compound; space group; case; theory; remark; result
aqueous conversion of [Cd(HPO4)(H2O)5] (distorted octahedral, singlet, ligand bound by 1 phosphoryl O, protonated at phosphoryl O) to [Cd(HPO4)(H2O)6] (capped trigonal prismatic, singlet, ligand bound by 1 phosphoryl OH, protonated at coordinated phosphoryl O); -; "balanced by liquid water; ligand, in any protonation state: phosphate"; r²SCAN-D4/SMD//B3LYP-D4 with no outer waters; not checked against measurements; standard Gibbs free energy change at 25 °C 12.5 kJ/mol
amorphous HfO2 surface bearing 6.7 OH groups per nm²; -; inhibitor layer of butylphosphonic acid (bound by BuPO3H2 + OH* → PC4H10O3* + H2O), 1.19 nm² cell; rev-vdW-DF2//r²SCAN+rVV10; "r2SCAN+rVV10 missed its lab check on layers' densities and losses; one patch of a glass that a learned potential made; sensitive to the site; some protons have moved"; number of molecules per unit area at saturation (until sites run out or further molecules gain over 1.2 eV less than the first) 4.2 molecules per nm²
amorphous In-Ga-O with In:Ga = 1:1; -; O atom (bonded to 2 In and 1 Ga at 1.84 to 2.18 Å) (the lower in coupling of 2 such), defect-free, quenched sample 3; LAK on r²SCAN geometries; "such values missed their lab check; a learned potential made the glass"; ¹⁷O NMR quadrupolar coupling parameter C_Q 4.28 MHz
clean Cu2O(111) surface; -; ordered monolayer of the sulfonic acid C8H18O3S (R-SO3H → RSO3* + H*, R = octyl, H* on a surface anion), 4.84 molecules per nm², 3 per cell; optB88-vdW on rev-vdW-DF2 geometries; "not checked against measurements; a non-stoichiometric surface may be more stable; not every molecule is bonded to the surface; protons moved, so the layer isn't quite the equation's product; includes a rearrangement of the surface"; grafting energy per molecule from the vapour onto the ungrafted surface (favourable when negative) -2.58 eV
an O vacancy in amorphous In-Zn oxide (In:Zn = 1:2); -; 156-atom sample no. 6, Fermi level at the conduction band minimum, against ½O2; HISS; "a learned potential made the glass; not checked against measurements"; "formation energy E^f[X^q] of the lowest-energy site, q = +2 2.90 eV; formation energy E^f[X^q] of the lowest-energy site, q = 0 3.22 eV"
on Ru(0001), the step Ru(cyclo-CH2CHCHCHCHCH)(CO)3(a) → Ru(CO)3(a) + cyclo-CH2CHCHCHCHCH(a); -; -; rev-vdW-DF2; the saddle is mainly another motion than the bond's breaking; "d_TS(Ru-C), breaking bond 2.49 Å; ν_imag of the transition state (magnitude, slab frozen) 61 cm-1; net QTAIM charge on the adsorbate in the transition state -0.79 e; zero-point energy correction to the forward activation energy -0.01 eV"
dissociative electron attachment to gas-phase B(CF3) giving CF3⁻ and B; -; -; CCSD(T)//ωB97X-D3(BJ); not checked against measurements; thermochemical threshold at 0 K 1.61 eV
gaseous Si(OMe)3(OCH2CF3); -; name: trimethoxy(2,2,2-trifluoroethoxy)silane; ωB97M-V without VV10//ωB97X-D3(BJ); -; permanent electric dipole moment 2.45 D
gas-phase dissociative ionization e⁻ + BEt2Cl → BEt2⁺ + Cl + 2 e⁻; -; -; ωB97M-V//ωB97X-D3(BJ); not checked against measurements; thermochemical threshold at 0 K 11.18 eV
InGaZnO4 quenched into the amorphous state at 270 K ps⁻¹; -; "H atom (of a hydroxyl; nearest O at 1.048 and 1.47 Å; its O has In at 2.17 Å (which has 6 O), In at 2.19 Å (3 O)) at interstitial H (charge -1; as a hydroxyl; nearest metals Ga at 2.2 Å, In at 2.6 Å, In at 2.6 Å, Zn at 2.9 Å and In at 3.4 Å)"; HSE06 on r²SCAN geometries; "such values missed their lab check, which had only other elements; a learned potential made the glass; it may ionize in a larger cell; metals trap two of the electrons, and in HSE06 such forms are almost never as stable as charge +1"; "C_Q (e²qQ/h) of ²H 0.105 MHz; asymmetry parameter η of the electric field gradient tensor 0.23"
reaction of adsorbed WO2Cl2 with adsorbed BH2 to form adsorbed WO2Cl and BH2Cl on W(110); -; -; r²SCAN+rVV10//rev-vdW-DF2; "the same calculation in rev-vdW-DF2 missed its lab check; a pose with a barely broken bond is lower; an earlier saddle may be higher"; E_act vs. separately adsorbed reactants 0.73 eV
(001) face of silicon (2×1 structure, rest of the surface covered with H); -; "band of the Si-H stretch of SiH2 bonded to two Si (the lower in wavenumber of 2 such; one mode per cell) at the reacting site before the step Cl* + H* → HCl(g) (with both atoms from the first of two neighbouring top atoms that aren't dimerised (SiH-Cl and SiH-H); each site atom also has an outer H), 2.4 nm² cell"; DFT (PBEsol); not checked against measurements; IR intensity per cell from the dynamic dipole normal to the surface 2.9 km/mol
unsupported (111) nanosheet comprising 3 cationic layers of c-ZrO2 (Fm-3m); -; bare, held to its symmetry; PBEsol on r²SCAN+rVV10 geometries; not checked against measurements; relative energy of the parent bulk polymorph, referenced to bulk monoclinic P21/c 143.3 meV per cation
reaction of adsorbed AlH3Cl with adsorbed MoOCl2 to form adsorbed MoHOCl2 and AlH2Cl on Mo(110); -; -; RPBE//rev-vdW-DF2; "this method puts whole depositions too far uphill; a bond is so stretched that an adsorbate may be little more than its pieces; a pose with a barely broken bond is lower"; surface reaction energy ΔE, each adsorbate in its own cell -0.23 eV
H3PO4-assisted Si-O hydrolysis step in aqueous etching of SiO2 (modeled by the Si(OH)2F-OSiH3 cluster); -; 3 further explicit waters, etchant at 1 mol/L, associative path; LC-ωPBE-D3(BJ)/SMD//B3LYP-D4; this method missed its lab check; "ΔG of the reactant complex vs. separated reactants (25 °C) 29.1 kJ/mol; activation free energy from the separated reactants to the first transition state (Si–O bond formation) at 25 °C 52.8 kJ/mol; ΔG of the first intermediate (adduct) vs. separated reactants at 25 °C 46.6 kJ/mol; free energy of the hydrogen-transfer transition state TS2 with respect to the isolated reactants at 25 °C 44.3 kJ/mol; Gibbs energy ΔG of the 2nd intermediate (addition complex) relative to the infinitely separated reactants at 25 °C 45.7 kJ/mol; TS3 free energy referenced to the free reactants (H transfer, 25 °C) 48.1 kJ/mol"
wurtzite-structure AlN with an overall cation-site La fraction of 8.33% and the dopants filling adjacent cation layers along c in turn; -; stress-free, Al44La4N48 cell; r²SCAN+rVV10; -; "V per cation 22.20 Å^3; c/a ratio 1.610; ū (cell-averaged internal parameter) 0.3814"
Te-substitutional Ge in freestanding ML 2H-MoTe2; -; -; HSE06 hybrid DFT; such sites, shapes and spins missed their lab check; "net magnetic moment from spin at q = -1 1 μ_B; shortest Ge–Mo bond length, charge state -1 2.54 Å; Bader charge of the Ge atom in charge state -1 -0.11 e; net magnetic moment from spin at q = -2 0.0 μ_B; shortest Ge–Mo bond length, charge state -2 2.64 Å; Bader charge of the Ge atom in charge state -2 -0.17 e"
amorphous In-Zn-O with In:Zn = 2:1; -; "O atom (of a hydroxyl; neighbours Zn at 2.00 Å (which has 4 O), In at 2.18 Å (6 O), In at 2.26 Å (6 O); H at 1.011 Å; 1.01 Å from the defect) at interstitial H (charge +1; as a hydroxyl; nearest metals Zn at 2.3 Å, In at 2.6 Å, In at 2.7 Å, In at 2.8 Å and In at 2.8 Å)"; r2SCAN meta-GGA; "not checked against measurements; a learned potential made the glass; without the cell's charged background, about 0.2 eV higher per unit of positive charge; with the core hole its sign may differ"; "initial-state O 1s core-level binding energy shift relative to the O average in the defect-free film 0.60 eV; O 1s binding energy shift in the initial-state approximation, relative to the same atom without the defect 0.82 eV"
clean bixbyite In2O3(111); -; reaction In* + 3 Hdmae(g) → In vacancy holding 3 H + In(dmae)3(g) (dmae = 2-dimethylaminoethoxide) at a top In atom (originally bonded to 5 O), 1.78 nm² cell; ωB97M-V//r²SCAN+rVV10; "r2SCAN+rVV10 missed its lab check on which materials etch; the last uptake includes an O atom's return to its site"; net reaction energy per atom removed -0.33 eV
clean Si(001)-2×1, calculated in a cell of four dimers; -; neutral Ge atom on Si's site, 1.18 nm² cell; r²SCAN+rVV10; -; "change in the cell's outward dipole (with Ge in the top atomic layer, from the slab with Ge in the ninth atomic layer) 0.02 e Å; change in the cell's outward dipole (with Ge in the second atomic layer, from the slab with Ge in the ninth atomic layer) 0.01 e Å; change in the cell's outward dipole (with Ge in the third atomic layer (between the dimer rows), from the slab with Ge in the ninth atomic layer) 0.01 e Å; change in the cell's outward dipole (with Ge in the third atomic layer (under a dimer row), from the slab with Ge in the ninth atomic layer) -0.02 e Å; change in the cell's outward dipole (with Ge in the fourth atomic layer (between the dimer rows), from the slab with Ge in the ninth atomic layer) 0.01 e Å; change in the cell's outward dipole (with Ge in the fourth atomic layer (under a dimer row), from the slab with Ge in the ninth atomic layer) 0.00 e Å"
gas-phase dissociative electron attachment e⁻ + AlCl(OiPr) → Al(OiPr) + Cl⁻; -; -; ωB97M-V//ωB97X-D3(BJ); not checked against measurements; thermochemical threshold at 0 K -0.77 eV
gaseous CH3CH2CHOH; -; -; ωB97M-V//ωB97X-D3(BJ); not checked against measurements; adiabatic ionisation energy 6.43 eV
(111)-oriented CoSi2 with a bare surface ending in the atomic planes Si, Co, Si; -; "Ga atom (in C4H10Ga; bonded to 2 C, and to Co and Si of the surface) of reacted GaEt3 (split into C4H10Ga (on Co and Si) and C2H5 (on Si)), coverage 0.91 per nm²"; r²SCAN on r²SCAN+rVV10 geometries; other products may be lower; "ground-state partial charge on Ga from Bader analysis 0.93 e; atoms-in-molecules (AIM) charge on Ga with the core vacancy present and its charge counted 0.87 e; adsorbate's uptake of Bader electrons in response to core ionisation (overstates the charge transfer) 0.92"
α-Al2O3; R-3c; interstitial C, charge +2; r2SCAN meta-GGA; "such values missed their lab check; metastable, as the same atoms form a lower defect"; "initial-state O 1s BE shift vs. pristine bulk (one atom, 1.4 Å from defect center) 2.60 eV; mean initial-state O 1s binding energy shift of 2 atoms at 1.5 Å from the defect centre, relative to the pristine crystal 2.92 eV; mean initial-state O 1s binding energy shift of 2 atoms at 2.5 Å from the defect centre, relative to the pristine crystal 0.46 eV; initial-state O 1s BE shift vs. pristine bulk (one atom, 2.7 Å from defect center) 0.69 eV; initial-state O 1s BE shift vs. pristine bulk (one atom, 2.8 Å from defect center) 0.73 eV; initial-state O 1s BE shift vs. pristine bulk (one atom, 2.9 Å from defect center) 0.86 eV"
organosilicate glass (SiCOH) with CH3/Si = 1 (Si22C22O33H66 model); -; reaction Si-O + HCl → Si-Cl + H-O of one molecule with one Si-O bond, at one 1.61 Å bond picked as typical, with the attacked Si bonded to 3 O and 1 C, and the leaving O to 2 Si at an angle of 149° to the bond, in the product; r²SCAN+rVV10; the glass is a bond-switching model; "distance between the attacked Si and the leaving O 3.37 Å; separation between the Si under attack and the incoming molecule's Cl 2.05 Å; interatomic distance between the reacting molecule's Cl and the migrating H 3.20 Å; O(leaving)–H(transferred) distance 0.97 Å"
gaseous bis(dimethylamino)silane (SiH2(NMe2)2); -; "C atom (bonded to 3 H and N; one of 4 alike), isolated molecule"; r²SCAN+rVV10; -; "C-H bond length (min) 1.09 Å; length of the longest carbon–hydrogen bond 1.10 Å; d_C-N 1.45 Å"
Si on C's site near the interface of SiO2 on the polar faces of 4H-SiC; -; 0.4 Å into the 4H-SiC from interface 2, the C face, (000-1), of 4H-SiC against SiO2, at a site bonded to 4 Si; TASK; "one site in one model; one charge is only metastable; the same calculation in HSE06 missed its lab check"; E_t − E_v (0/-1), 4H-SiC 4.69 eV
short-circuited Al(111)/wurtzite Al0.67Sc0.33N(0001)/Al(111) capacitor; -; 8 cation planes thick, ordered alloy with zigzag chains of the rarer cation, fcc Al strained to fit the film, abrupt single-domain model, with 1/3 H added for each outermost cation at its top interface, polarized away from the top interface, at the interface that the polarization points away from; r²SCAN+rVV10; "not checked against measurements; an electrode reconstructed"; maximum height of the film's N atoms above its outermost cation plane 0.57 Å
Y impurity replacing Hf at the 180° DW on (010) in the polar o-phase (Pca2_1) of Hf0.5Zr0.5O2; -; with the tetragonal pattern kept and the polar layers in register, cations ordered in planes that alternate along c, charge -1, defect at (0, 0, 0) of the non-polar parent's cell, one defect per 53 Å² of wall, wall moving with oxygen staying in its cation tetrahedron; r²SCAN on r²SCAN+rVV10 geometries; "not checked against measurements; uncorrected for its images' field, which can attract the wall"; "E_a for domain-wall motion past the defect (overall, easy direction) 0.304 eV; overall activation energy for the domain wall to cross the defect, harder direction 0.360 eV"
Rh; Fm-3m; Ir on Rh's site at the intrinsic stacking fault on (111); r2SCAN meta-GGA; not checked against measurements; "ΔE_seg (site adjacent to the fault plane, nearest position, negative = segregation favored) 0.017 eV; minimum segregation energy among sites near the fault, negative if attractive 0.000 eV"
polar orthorhombic (Pca21) HfO2 with Lu on 6.25% of the cation sites and compensating vacancies on 1.56% of the O sites; -; stress-free, one quasi-random Hf30Lu2O63 cell, lowest unconstrained path found for polarization reversal in 32 formula units; HSE06 on r²SCAN+rVV10 geometries; not checked against measurements; barrier height for polarization switching 63.1 meV per formula unit
CrB-type ZrAl; -; r2SCAN structure, axes a < c < b; r²SCAN + Boltzmann transport with a constant relaxation time; "this method missed its lab check on Hall coefficients for a constant mean free path; so anisotropic that a polycrystal's value can lie far from the mean"; "weak-field ordinary Hall coefficient at 295 K with the magnetic field along the a axis 11.7 ×10⁻¹⁰ m³/C; ordinary R_H at 295 K (H ∥ b, low-field limit, negative if electron-like) 0.530 ×10⁻¹⁰ m³/C; low-field ordinary Hall coefficient R_H at 295 K for B ∥ c 0.742 ×10⁻¹⁰ m³/C; directional mean of the ordinary Hall coefficient for ω_cτ ≪ 1 at 295 K (R_H < 0 for electrons) 4.31 ×10⁻¹⁰ m³/C"